First-principles data

formula  symmetry  theory  V$_{zz}$(Ca) [×10²¹ V/m²]  calcium electric field gradient (EFG) asymmetry parameter  abs(C$_{Q}$) for Ca [MHz]  highest pure quadrupole resonance frequency of calcium [MHz]  V$_{zz}$(Pb) [×10²¹ V/m²]  lead electric field gradient (EFG) asymmetry parameter
hexagonal Br$_{8}$Ca$_{3}$Pb  #186  r2SCAN+rVV10  -0.55  0.72  0.545  0.110  -0.66  0.00